Al5C3N [P63/mmc] by hybrid DFT (HSE06) => net magnetic moment 0.00 μB per atom